Computed values

compound	space group	case	method	remark	result
inward diffusion of N at the Al/Sc-terminated Al3Sc(111) surface	-	the most weakly bound atom of an adsorbed layer of 4.6 N atoms/nm² (4 per cell), with the others left on the surface, from its most stable site up to 2.15 Å deep to that 2.15 to 4.3 Å deep	RPBE on rescaled rev-vdW-DF2 geometries	not checked against measurements	overall ΔE‡ (no ZPE correction) 1.40 eV
aluminum adatom on the calcium-terminated (100) face of C15-type Al<sub>2</sub>Ca	-	ideal cut, lowest-energy termination	PBEsol	the same calculation in r2SCAN missed its lab check on pure metals' adatoms; this ideal face wouldn't be stable in equilibrium	activation barrier for surface hopping along the slower of two axes at right angles 0.83 eV; activation energy of diffusion, formation plus migration (along the slower of two perpendicular surface axes, stoichiometric crystal at 300 °C) 1.29 eV; migration energy along the faster of two perpendicular surface directions 0.62 eV; activation energy of diffusion, formation plus migration (along the faster of two perpendicular surface axes, stoichiometric crystal at 300 °C) 1.08 eV
substrate-free brookite-type TiO<sub>2</sub> film ((210) orientation, 2 cation layers)	-	indexed on a 9.2 × 5.4 × 5.1 Å cell, bare	r²SCAN on r²SCAN+rVV10 geometries	not checked against measurements	surface energy σ (mean of both faces) 0.8 J m⁻²; abs(E<sub>vac</sub>(top face) − E<sub>vac</sub>(bottom face)) 0.00 eV
Si(100)-(2×1), with one OH and one H on each dimer, and every OH on the same side of the row, after replacing 3.4 OH per nm² by F	-	reaction OH(surface) + HF(g) → F(surface) + H2O(g), 1.18 nm² cell	rev-vdW-DF2//r²SCAN+rVV10	r2SCAN+rVV10 missed its lab check on metals	coverage-averaged reaction energy, 0 → this coverage -0.34 eV; mean reaction energy between 2.5 nm⁻² and this coverage -0.35 eV
adsorbed CH<sub>3</sub>CCH on Ir(111)	-	-	RPBE//rev-vdW-DF2	the same calculation in rev-vdW-DF2 missed its lab check	adsorption energy E<sub>ads</sub> (negative = bound) -2.09 eV; formation energy referenced to gas-phase CH<sub>4</sub> and H<sub>2</sub> 2.88 eV
interstitial hydrogen in low-density amorphous InGaZnO<sub>4</sub> (5.24 g/cm³)	-	charge -1, as a hydroxyl whose O is bonded to Zn at 2.06 Å, In at 2.19 Å, with the next O 2.24 Å from H	r²SCAN	a learned potential made the glass; this method's wavenumbers just missed their lab check	ν_O-H (harmonic) 3762 cm⁻¹; O-H bond length 0.964 angstrom; QTAIM charge of H 0.57 e
monoclinic HfO2(010) between Mo(110) electrodes	-	O atom (bonded to 3 Hf at 2.02 to 2.17 Å; 4.4 Å into the monoclinic HfO2(010) from the electrode's outer plane) in a stack	LAK ΔSCF on r²SCAN geometries	atoms' shifts narrowly missed their lab check; one small model of the interface; the shift's zero is unsure by a few tenths of an eV	ΔE<sub>B</sub>(O 1s) relative to the m-HfO<sub>2</sub>(010) average taken 3–5.5 Å from the metal electrode -0.37 eV
monoclinic zirconia	P2<sub>1</sub>/c	Si<sub>Zr</sub> center, charge +1, spin 1/2, about C1 symmetry, nucleus: Zr with 7 O at 2.03 to 2.29 Å, 2.12 Å from the atom with the most spin	HSE06	the isotropic part lacks core polarization	b(⁹¹Zr) (axial hf coupling, A∥ = a + 2b) 0.64 MHz
Ru interstitial in a-Zr<sub>2</sub>Al<sub>2</sub>O<sub>7</sub>	-	charge +1, Fermi level at mid-gap, mean over cells' lowest sites	r²SCAN+rVV10 on r²SCAN geometries	not checked against measurements; a learned potential made the glass; the glass settled further in some cells	solution energy relative to bulk Ru 2.89 eV; solution energy relative to an isolated Ru atom -3.78 eV
dissociative electron capture by gaseous SF<sub>4</sub>Br to give SF<sub>4</sub> + Br⁻	-	-	B2GP-PLYP-D3(BJ)//ωB97X-D3(BJ)	not checked against measurements; a species has a lower, rearranged form; the neutral has a lower form	thermodynamic threshold (T = 0 K) -4.01 eV
gaseous NbF2Cl2	-	name: dichlorodifluoroniobium	CCSD(T)//ωB97X-D3(BJ)	not checked against measurements	vertical ionization potential 8.36 eV; adiabatic ionization energy 8.02 eV; vertical electron affinity 1.26 eV
F interstitial in amorphous Ga-Zn-O (Ga:Zn = 1:5)	-	charge -1, as a fluoride ion, with F bonded to Ga at 1.99 Å, Zn at 2.05 Å, Zn at 2.27 Å	r²SCAN	a learned potential made the glass	highest harmonic wavenumber of the defect with the host atoms frozen 373 cm⁻¹; Bader partial charge on that fluorine -0.80 e